First-principles data

[PET-OMat-S (machine-learned potential)] PdNiGe (space group P4/nmm), (100) surface, 7.2 Å film: surface energy = 1.44 J m⁻²
[r2SCAN] ordered Zr0.25Ti0.75N (space group Pm-3m, #221), Ti_Zr^{0} defect, 32-atom supercell, referenced to the pure elements: E_form = -0.45 eV
[revPBE] Ni3PtSi4 (space group Pmc2_1, #26): D(E) averaged from about 0.4 eV below to about 0.4 eV above E_F = 0.276 states/eV per atom
[HSE06] BaSi6N8O (space group Cm, #8), Al_Si defect (next to 3 N and 1 O), 1-in-12 replacement (remark: doubtful: the run may have ended in a false, metastable or unconverged electronic or spin state): theoretical widest gap in the density of states around E_F = 5.202 eV, theoretical gap between the highest occupied and lowest unoccupied levels = 0.000 eV, total spin moment per cell = 0.500 μ_B, maximum local spin moment = 0.094 μ_B